Simulation summary

## Fe₂CoPd₃ in P4/mmm, #123
r2SCAN results
calculated band-gap energy: 0.00 eV

## Ga8Te3Se3S2 in Cm, neutral Ga vacancy (site 8 of 8), 32-atom cell
rVV10 results
calculated maximum bandgap in the neighbourhood of the Fermi energy: 0.464 eV
calculated energy gap between occupied and unoccupied states: 0.000 eV

## Pb₆S₅Se in Pmmm, #47, Sb on the S site (site 3 of 3), on 1 of 10 sublattice sites
N12 results
remark: doubtful
net spin magnetic moment per cell: 0.077 μ_B
maximum local spin moment: 0.011 μ_B

## Mn₃FeNi₂ in P4/mmm, #123, (110) facet, film thickness 4.0 Å
r2SCAN results
E_surf: 1.94 J m⁻²

## Lu₂ZrTiO₇ in Imma, #74
r2SCAN results
electron effective mass: 0.83 m0

## ScAg₈ in I4/mmm, #139, neutral antisite Sc on the Ag sublattice (next to 11 Ag and 1 Sc), calculated in a cell of 27 atoms
OFR2 results
density of states N(E) averaged over approximately EF ± 0.4 eV: 0.508 states/eV per atom

## CrMo₃C₂N₂ in P3m1, #156, (112̄0) facet, film thickness 7.0 Å
PBEsol results
work function Φ: 4.21 eV

## Rh₂PdAl₃ in P4/mmm, #123
r2SCAN results
lattice constant a: 2.937 Å
c-axis length: 9.444 Å

## Ti₂Pd₂Sn in R3̄m, #166, (101̄1) facet, film thickness 11.1 Å
PET-OMat-S (machine-learned potential) results
E_surf: 1.55 J m⁻²

## Tb₂O₃ in P3̄m1, #164
TASK results
total magnetic moment per atom: 2.40 μB/atom

## Ni₃C in R3̄c, #167
PBEsol results
calculated band-gap energy: 0.00 eV

## Ti5Nb3C2N6 in Pm, Sb substituting for Nb (next to 1 C and 5 N), 1 in 6
BEEF-vdW results
density of states N(E) averaged over approximately EF ± 0.4 eV: 0.414 states/eV per atom

## Lu₂Te₃ in Fddd, #70, (010) facet, film thickness 11.9 Å
PBEsol results
valence band maximum below the vacuum level: 5.00 eV

## NbRhCoGa in F4̄3m, #216, Sn on the Ga site, on 1 of 8 sublattice sites
PBEsol results
density of states N(E) averaged over approximately EF ± 0.4 eV: 0.681 states/eV per atom
spin polarization near the Fermi level: -16.50 %
net spin magnetic moment per cell: 15.32 μ_B
maximum local spin moment: 1.388 μ_B

## Sr₂La₆LiMg₃ in I4mm, #107
r2SCAN results
mean atomic volume: 36.3 Å3/atom

## Hf2TaS4Se2 in P-3m1
optB86b-vdW results
density of states N(E) averaged over approximately EF ± 0.4 eV: 0.273 states/eV per atom

## Cs₂BaSn₂S₄ in C2/m, #12
r2SCAN results
calculated minimum vertical band gap: 1.264 eV

## NaO in P6₃/mmc, #194, (112̄0) facet, film thickness 7.4 Å
HSE06 results
E_surf: 0.68 J m⁻²

## MgAl₂O₄ in I4₁/amd, #141, Pt on the Al site, on 1 of 8 sublattice sites
B3LYP results
remark: doubtful
calculated maximum bandgap in the neighbourhood of the Fermi energy: 2.336 eV

## La₃Co₂Ga₃ in C2/m, #12, (010) facet, film thickness 10.9 Å
HSE06 results
remark: doubtful: it includes the strain energy of another functional's geometry
E_surf: 1.32 J m⁻²

## W₅MoIr₅Cu in Pm, #6, neutral antisite Ir on the W sublattice (site 3 of 5), 24-atom supercell, elemental reference states
PET-MAD-S 1.6 (machine-learned potential) results
ΔEf: -0.19 eV

## ScHfCo₂ in P4/mmm, #123, (110) facet, film thickness 6.6 Å
PBEsol results
maximum local spin moment: 0.000 μ_B

## HgBiAs in P3m1, #156, (112̄0) facet, film thickness 4.1 Å
r²SCAN+SOC results
calculated band-gap energy: 0.44 eV

## Pb₄SnS₃Se₂ in Cm, #8, (010) facet, film thickness 8.4 Å
r2SCAN results
valence band maximum below the vacuum level: 4.66 eV